Calculated properties

At the transition-state theory on r²SCAN+rVV10 (no better than guessing on published processes) level, the initial uptake of trichloro(cyclopentadienyl)hafnium after the inhibitor bis(dimethylamino)dimethylsilane (100 Pa; a full layer wherever it stays) on pair of bare W(110) and, as its reference, amorphous SiO₂ with 4.1 OH/nm² (precursor at 10 Pa) (remark: this method missed its lab check on sticking probabilities; first steps on ideal surfaces, not a film's selectivity; one patch of a glass that a learned potential made; the slab has a lower form; this approach missed its lab check on selectivity; uptake on SiO2 may be too high; uptake on W(110) may be too high) shows a log10 of the uptake selectivity for W(110) over SiO₂ (ratio of rates) at 250 °C of -4.7 and a log10 of the uptake selectivity for W(110) over SiO₂ (ratio of rates) at 350 °C of -3.8.